DFT results

According to HSE06 hybrid DFT, Na2Si4O9 (sodium tetrasilicate) (P-1) has a calculated band gap of 6.4 eV.
According to r2SCAN+D4, Bi10Se3 (R-3m) has a calculated band gap of 0.0 eV.
According to r2SCAN meta-GGA, Mg3Zn7F20 (Cmmm) has a calculated band gap of 4.7 eV.
According to GGA-PBEsol, Ac3Cu4Si4 (Immm) has a calculated band gap of 0.0 eV.